{"formula": "Sc6NiGa5", "sg": "#65", "case": "(010) facet, 6.9 Å thick layer", "xc": "r2SCAN+rVV10", "density of states within about 0.2 eV of the Fermi level [states/eV per atom]": 0.768}
{"formula": "TiCoGa2", "case": "(001) slab, film thickness ~9 Å, plane indexed on the ordered lattice, In replacing the outermost Ga atoms", "xc": "PBEsol", "density of states within about 0.2 eV of the Fermi level [states/eV per atom]": 0.510}